r²SCAN+U run on monoclinic CoLi4O6Si [C2, monoclinic] finished: mean Bader basin volume (Li) = 2.7 Å³, mean Bader basin volume (Co) = 6.6 Å³, mean Bader basin volume (Si) = 2.5 Å³, mean Bader basin volume (O) = 12.1 Å³
r²SCAN run on hexagonal InScZn [P63/mmc, hexagonal] finished: mean Bader basin volume (Sc) = 13.0 Å³, mean Bader basin volume (Zn) = 19.7 Å³, mean Bader basin volume (In) = 26.6 Å³
r²SCAN+rVV10 run on orthorhombic BaCuP [Cmcm, orthorhombic] finished: mean Bader basin volume (Ba) = 29.3 Å³, mean Bader basin volume (Cu) = 18.1 Å³, mean Bader basin volume (P) = 35.0 Å³
r²SCAN run on orthorhombic CaN4ZnZr2 [Cmcm, orthorhombic] finished: mean Bader basin volume (Ca) = 12.4 Å³, mean Bader basin volume (Zn) = 9.6 Å³, mean Bader basin volume (Zr) = 10.8 Å³, mean Bader basin volume (N) = 14.6 Å³
r²SCAN run on tetragonal In2NbRh3 [P4/mmm, tetragonal] finished: mean Bader basin volume (Nb) = 13.6 Å³, mean Bader basin volume (Rh) = 17.9 Å³, mean Bader basin volume (In) = 14.9 Å³
r²SCAN run on monoclinic AgO8S2Y [P21/m, monoclinic] finished: mean Bader basin volume (Ag) = 20.3 Å³, mean Bader basin volume (Y) = 12.3 Å³, mean Bader basin volume (S) = 3.4 Å³, mean Bader basin volume (O) = 15.0 Å³
r²SCAN+rVV10 run on monoclinic CdPSSe2 [C2/m, monoclinic] finished: mean Bader basin volume (Cd) = 17.5 Å³, mean Bader basin volume (P) = 13.4 Å³, mean Bader basin volume (Se) = 30.8 Å³, mean Bader basin volume (S) = 27.6 Å³
r²SCAN run on Sc3VO7 [C2221] finished: mean Bader basin volume (Sc) = 8.6 Å³, mean Bader basin volume (V) = 6.0 Å³, mean Bader basin volume (O) = 12.6 Å³
r²SCAN run on monoclinic CoGe2Mg2 [C2/m, monoclinic] finished: mean Bader basin volume (Mg) = 6.4 Å³, mean Bader basin volume (Co) = 17.0 Å³, mean Bader basin volume (Ge) = 26.9 Å³
r²SCAN run on Sc2RuSnC [P4/mmm] finished: mean Bader basin volume (Sc) = 10.7 Å³, mean Bader basin volume (Ru) = 20.2 Å³, mean Bader basin volume (Sn) = 29.2 Å³, mean Bader basin volume (C) = 12.3 Å³
r²SCAN+U run on orthorhombic F7MoRb2 [Pmn21, orthorhombic] finished: mean Bader basin volume (Rb) = 25.7 Å³, mean Bader basin volume (Mo) = 9.0 Å³, mean Bader basin volume (F) = 15.5 Å³
r²SCAN run on orthorhombic BaCaGe2 [Pnma, orthorhombic] finished: mean Bader basin volume (Ba) = 30.3 Å³, mean Bader basin volume (Ca) = 16.3 Å³, mean Bader basin volume (Ge) = 35.1 Å³